Calculated properties

aniline adsorbed on bare Cu2O(111), coverage 0.81 per nm², intact by HSE06-D3//r2SCAN+rVV10 → adsorption energy (negative if bound) -1.98 eV
InGaZnO<sub>4</sub> (IGZO) (space group P2/m, no. 10), V<sub>In</sub>-V<sub>O</sub>, Ga and Zn ordered in rows, charge 0, spin 1/2, on the In site with 6 O at a mean 2.19 Å and the O site with 3 In and 1 Zn at a mean 2.12 Å, about Cs symmetry, nucleus: Ga with 5 O at 1.86 to 2.22 Å, 4.61 Å from the atom with the most spin, mean of 2 alike by r2SCAN on HSE06 geometries → quadrupole coupling eQVzz/h of ⁶⁹Ga -9.75 MHz, net spin on the atom (in its Voronoi cell) 0.000 electrons
OsLa<sub>3</sub> (space group Pnma, no. 62), structure optimized with r2SCAN, axes chosen so that b > a > c by HSE06 + Boltzmann transport with a constant relaxation time (remark: the same calculation in r2SCAN missed its lab check on Hall coefficients for a constant mean free path) → ordinary weak-field Hall coefficient at 295 K (negative if electron-like) (field along a) 0.890 ×10⁻¹⁰ m³/C, ordinary weak-field Hall coefficient at 295 K (negative if electron-like) (field along b) -1.77 ×10⁻¹⁰ m³/C, ordinary weak-field Hall coefficient at 295 K (negative if electron-like) (field along c) -11.3 ×10⁻¹⁰ m³/C, ordinary weak-field Hall coefficient at 295 K (negative if electron-like) (averaged over directions) -4.07 ×10⁻¹⁰ m³/C
the gas-phase silylation MoCl4 + SiH2Cl2 → Mo(SiHCl2)Cl3 + HCl by transition-state theory with Eckart tunneling on PW6B95-D3(BJ)//ωB97X-D3(BJ) (ωB97X-V for some structures) (remark: not checked against measurements) → log10 of the rate constant in cm³ molecule⁻¹ s⁻¹ (100 °C, high-pressure limit) -33.2, log10 of the rate constant in cm³ molecule⁻¹ s⁻¹ (200 °C, high-pressure limit) -29.2, log10 of the rate constant in cm³ molecule⁻¹ s⁻¹ (300 °C, high-pressure limit) -26.5, log10 of the rate constant in cm³ molecule⁻¹ s⁻¹ (400 °C, high-pressure limit) -24.6
t-Hf<sub>0.5</sub>Zr<sub>0.5</sub>O<sub>2</sub> (110) slab in vacuum (P42/nmc, 6 cation layers), Miller indices referred to a 3.6 × 3.6 × 5.2 Å cell, alternating Hf and Zr planes, 2 NH<sub>3</sub> adsorbed per 26 Å² cell on each surface by one-shot HSE06 on r2SCAN+rVV10 orbitals and geometries (remark: not checked against measurements; it may have no barrier to the lower form; sensitive to the arrangement of H; only metastable; the k-mesh can miss a band edge) → electron affinity (from the bulk band edge, mean of both faces) 0.25 eV
ZrCl<sub>4</sub> on an a-SiO<sub>2</sub> slab with surface densities of 2.1 trimethylsiloxy and 2.1 OH per nm², intact molecule, surface coverage 0.69 nm^-2 by r2SCAN+rVV10 (remark: not checked against measurements; distant slab atoms move, so it may depend on the cell's size; one small patch, and a learned potential made the glass; the surface is metastable, as it has a lower form) → adsorption energy (negative if bound) -1.40 eV
gas-phase dissociative electron attachment e⁻ + InEtCl2 → InCl2 + C2H5⁻ by PBE0-D3(BJ)//ωB97X-D3(BJ) (remark: not checked against measurements) → thermochemical threshold energy at 0 K 2.75 eV
CH<sub>3</sub>C(CH<sub>2</sub>)OH* → CH<sub>3</sub>C(CH)OH* + H* step on ruthenium/silicon-terminated CsCl-type RuSi(110) by RPBE//rev-vdW-DF2 (remark: not checked against measurements) → reaction energy (each species adsorbed separately) 0.61 eV
surface reaction TaNBr<sub>3</sub>(ads) + H(ads) → TaNBr<sub>2</sub>(ads) + HBr(ads) on N-terminated ε-TaN(10-11) by r2SCAN+rVV10//rev-vdW-DF2 (remark: the same calculation in rev-vdW-DF2 missed its lab check; only an estimate, as no saddle converged) → activation barrier from the separately adsorbed reactants 2.47 eV
hydroxylated monoclinic ZrO2(-111), with 4.5 bridging OH per nm², reaction C6H6N* + H2O → aniline + OH* at a full inhibitor layer of aniline (bound by aniline + OH* → C6H6N* + H2O; 2.3 per nm²), 1.33 nm² cell by ωB97M-V//r2SCAN+rVV10 (remark: r2SCAN+rVV10 missed its lab check on layers' densities and losses) → activation barrier (from the adsorbed state) 0.34 eV, transition-state energy (relative to the separated reactants) -0.63 eV, reaction energy (from the separated reactants to the adsorbed products) -1.19 eV, reaction energy (from the separated reactants to the separated products) 0.19 eV, desorption energy of the gaseous product 1.38 eV
single Al adatom on freestanding single-layer h-BN with an B-centred tetravacancy (central B and its three neighbours removed) by r2SCAN+rVV10 (remark: not checked against measurements) → barrier to pass through the sheet from where it lands 1.60 eV
gas-phase reaction PbF2 → PbF + F by PBE0-D3(BJ) → Pb-F distance to the leaving ligand in the reactant 2.036 Å, total Wiberg-Mayer bond order to the leaving ligand 0.66, relaxed force constant of the bond that breaks 289 N/m, Bader charge on the leaving ligand in the reactant -0.72 e, electronic dissociation energy to unrelaxed fragments 479 kJ/mol
monoclinic (P21/c) ZrO2 with Zn on 3.12% of the cation sites and Mo on 3.12% of the cation sites, stress-free, one quasi-random Zr30ZnMoO64 cell by DFT-r2SCAN (remark: not checked against measurements) → calculated band gap (counting any defect levels) 2.01 eV
diamond cubic Si (space group Fd-3m), interstitial Ag by DD-RSH-CAM + a hydrogenic model with r2SCAN's band mass (remark: a lower state may be missing; less sure for a partly filled d or f shell; this method missed its lab check) → transition level above valence band (+1/0) 1.06 eV, transition level below conduction band (+1/0) 0.03 eV
Pd<sub>2</sub>MgCa<sub>2</sub> (space group Immm, no. 71), lattice constants ordered as a < b < c by DFT-r2SCAN → lattice constant a 4.313 Å, lattice constant b 5.905 Å, lattice constant c 8.886 Å
perovskite-structured SrTiO<sub>3</sub>, (001) epilayer on SrVO<sub>3</sub> with no strain relaxation, I4cm structure, pseudocubic coordinates with a ≤ b by PBEsol on r2SCAN+rVV10 geometries (remark: not checked against measurements) → mean Born effective charge of O along a -3.24 e, mean Born effective charge of O along b -3.24 e, mean Born effective charge of O along c -2.92 e